[TASK] Zn-on-Al substitutional defect near the amorphous Al2O3/amorphous In3GaZn2O8 heterointerface, 1.2 Å from interface 2 in a-Al2O3, coordinated by 4 O (remark: one site in one model; one charge is only metastable; involves a charge at which the stack's own anions bond to each other; the same calculation in HSE06 missed its lab check): (+1/0) charge transition level above the VBM of amorphous In3GaZn2O8 = -0.62 eV, (+1/-1) charge transition level above the VBM of amorphous In3GaZn2O8 = -0.51 eV